ScSH (space group P-6m2) by LDA -> calculated Eg^dir 0.659 eV
ZnCdSeTe (space group P3m1), (0001) in-plane biaxial strain of -3% by B3LYP -> calculated Eg^dir 1.139 eV, strain energy 15.07 meV atom⁻¹, average in-plane stress (σxx + σyy)/2 (tensile > 0) -2.703 GPa
GaSiP (space group R3m) by PET-OMAD-S (machine-learned potential) -> formation energy from the elements -0.3 eV atom⁻¹
TiNaKRbOF₅ (space group Imm2) by r²SCAN -> atomic volume 15 A^3/atom
CaMgVI6 (space group P312), +1% biaxial strain in the (0001) plane by MACE-MPA-0+D3(BJ) (machine-learned potential) -> atomic volume 36 A^3/atom
Ti₆Zr₃CN₂ (space group C2/m), (001) in-plane biaxial strain of +1.6% by r²SCAN -> atomic volume 16 A^3/atom
TaAlC2 (space group P4/mmm), on the lattice of HfAlC2 by r²SCAN (remark: without LO-TO splitting) -> ω_max(Γ) 562 cm⁻¹
SrMn2Bi2 (space group I4/mmm), at 0.5 GPa by GGA-PBEsol -> electronic DOS in a window of about ±0.2 eV centered on the Fermi energy 0.185 states/eV per atom, largest atomic spin magnetic moment 3.745 μB
AlInBSb₃ (space group Cm) by r2SCAN+D3(BJ)-ATM (remark: doubtful: the gap is so narrow that the bands may be crossed or inverted) -> calculated Eg^dir 0.237 eV
Ti₃S₄Se₂ (space group P3m1) by SOGGA11 (remark: doubtful: it includes the strain energy of another functional's geometry) -> formation energy from the elements -1.2 eV atom⁻¹
TaH (space group Cccm) by RPA@r2SCAN -> formation energy from the elements -0.2 eV atom⁻¹
GaInAsSb (space group P-4m2) by SOGGA11-X -> calculated Eg^dir 1.640 eV
In₃LiSc₃Si₂ (space group P-62m) by BEEF-vdW -> atomic volume 20 A^3/atom
AlMnO₃ (space group R-3) by LDA (remark: not the ground state) -> electronic DOS in a window of about ±0.2 eV centered on the Fermi energy 0.690 states/eV per atom, spin polarisation of the electronic states near the Fermi level 74.85 %, largest atomic spin magnetic moment 3.603 μB
AlIrTiMg (space group F-43m), (001) in-plane biaxial strain of +2.4% by r²SCAN -> atomic volume 15 A^3/atom
HfCaNa₂Te₄ (space group P2/m), at 4 GPa by HSE -> calculated Eg^dir 0.656 eV